DFT results

Q: What does rVV10 give for FeNb₂S₆ (space group Cm) (-0.8% axial strain in the [010] direction)?
A: The computed smallest direct gap is 1.121 eV.

Task: estimate the r²SCAN+D4 result for C₄H₁₀N₁₂O₈ (space group C2/c) (at 1.5 GPa).
Answer: computed smallest direct gap 3.578 eV